r²SCAN+rVV10 run on ordered Rb2AuBr0.5Cl0.5 (P2/m, no. 10) finished: electron effective mass perpendicular to the ab plane = 0.33 mₑ, electron mass parallel to the a-axis = 0.51 mₑ, b-axis electron effective mass = 0.52 mₑ
r²SCAN+rVV10 run on AgGaSiSe4 (I-4, no. 82) finished: electron effective mass in the ab plane = 0.19 mₑ, electron mass parallel to the c-axis = 0.43 mₑ
r²SCAN run on silinaite (NaLiSi2O5·2H2O) finished: m_e* (7° from a*) = 0.57 mₑ, m_e* perpendicular to that axis = 0.51 mₑ
r²SCAN run on Na2Cu2Zr3S8 (C2/m, no. 12) finished: b-axis electron effective mass = 0.34 mₑ, electron effective mass perpendicular to the ab plane = 8.4 mₑ, electron mass parallel to the a-axis = 22 mₑ
r²SCAN run on K3Cu2Cl9 (P-3m1) finished: electron effective mass in the ab plane = 0.69 mₑ, electron mass parallel to the c-axis = 0.98 mₑ
r²SCAN+rVV10 run on FrRbAu4P2 (I-4m2) finished: electron effective mass in the ab plane = 0.16 mₑ, electron mass parallel to the c-axis = 7.6 mₑ
r²SCAN run on GdBN2 (R-3c, no. 167) finished: electron effective mass in the ab plane = 0.84 mₑ, electron mass parallel to the c-axis = 0.65 mₑ
r²SCAN run on Mg2ZnN2 (I4/mmm) finished: electron effective mass in the ab plane = 0.46 mₑ, electron mass parallel to the c-axis = 0.41 mₑ